Simulation summary

Q: What does rev-vdW-DF2//r2SCAN+rVV10 give for the reaction H(surface) + 1/2 Br2(g) → Br(surface) + 1/2 H2(g) on H-terminated Si(111) (one H per top Si atom) with 7.8 H per nm² replaced by Br (1.15 nm² cell) (remark: r2SCAN+rVV10 missed its lab check on metals)?
A: The average reaction energy from zero to this coverage is -1.27 eV.

Q: What does LAK on r2SCAN geometries give for a Zn atom (bonded to 4 O; 3.43 Å from the defect) at an O vacancy (charge +2; the missing O was bonded to 2 In and 1 Ga; nearest metals In at 2.5 Å, In at 2.6 Å, Ga at 2.6 Å, Ga at 3.2 Å and Zn at 3.2 Å) in a-InGaZnO4 cooled at a rate of 3 × 10¹² K/s (remark: such values missed their lab check; a learned potential made the glass; the sign means little, as η is near 1)?
A: The QCC C_Q for Zn-67 is 21.3 MHz.